CF3 on the bare (010) surface of orthorhombic NiSi (Pnma, b the shortest lattice parameter), molecularly adsorbed at 0.89 per nm² by vdW-DF2 (remark: the thin slab distorts; the surface is metastable, as it has a lower form; at best metastable, as a reacted form is lower in r2SCAN+rVV10) → shortest bond from adsorbate C to surface Si 2.00 Å
CH3CH2CH2 adsorbed on the Co/Si termination of CoSi2(110) by rev-vdW-DF2 → shortest bond from adsorbate C to surface Si 1.94 Å, longest C-C bond length within the adsorbate 1.53 Å
CCC on Si-terminated tetragonal MoSi2(112) by rev-vdW-DF2 (remark: the surface itself rearranges) → shortest bond from adsorbate C to surface Si 1.78 Å, shortest bond from adsorbate C to surface Mo 2.33 Å, longest C-C bond length within the adsorbate 1.36 Å
CCCCC on the Si-terminated (111) surface of C54-phase TiSi2 by rev-vdW-DF2 → shortest bond from adsorbate C to surface Si 1.87 Å, shortest bond from adsorbate C to surface Ti 2.15 Å, longest C-C bond length within the adsorbate 1.47 Å